Calculated properties

With B2GP-PLYP-D3(BJ)//ωB97X-D3(BJ), we obtain for the gas-phase dissociative electron attachment e⁻ + La(NMe2)2(OH) → La(NMe2)(OH) + NMe2⁻ (remark: not checked against measurements) a thermodynamic threshold (T = 0 K) of 2.92 eV.
With B2GP-PLYP-D3(BJ)//ωB97X-D3(BJ), we obtain for the gas-phase dissociative electron attachment e⁻ + BMe2Ph → BMe2 + Ph⁻ (remark: not checked against measurements) a thermodynamic threshold (T = 0 K) of 3.92 eV.
Calculations on the gas-phase dissociative electron attachment e⁻ + RhCp(vtms)(CO) → Rh(vtms)(CO) + Cp⁻ (vtms: vinyltrimethylsilane) with PBE0-D3(BJ)//ωB97X-D3(BJ) (remark: not checked against measurements) yield a thermodynamic threshold (T = 0 K) of 1.72 eV.
With ωB97M-V//ωB97X-D3(BJ), we obtain for the gas-phase dissociative electron attachment e⁻ + TaCl4(NiPr2) → TaCl4⁻ + NiPr2 (remark: not checked against measurements; a ground state's spin is unsure) a thermodynamic threshold (T = 0 K) of 1.27 eV.